We ran DFT-r2SCAN on an O atom (bonded to 2 In and 2 Zn at 1.99 to 2.16 Å) in low-density non-crystalline InGaZnO₄ (mass density 5.53 g/cm³) (defect-free, quenched sample 4) (remark: such values missed their lab check; a learned potential made the glass) and found that its electric quadrupole coupling constant C_Q of the O-17 nucleus is -1.84 MHz and its electric field gradient asymmetry parameter is 0.37.

When the etch step (*O)2SiF2 + H(g) → (*O)SiHF2 + *O• (H• breaking the Si-O back bond, from the Si side; once the site has reacted with 1 HF) on α-cristobalite SiO₂(101) slab with a surface concentration of 4.9 F atoms per nm² (1.63 nm² cell) is calculated with r2SCAN+rVV10 (remark: other bonds change too), the length of the newly formed Si-H bond in the product is 1.46 Å.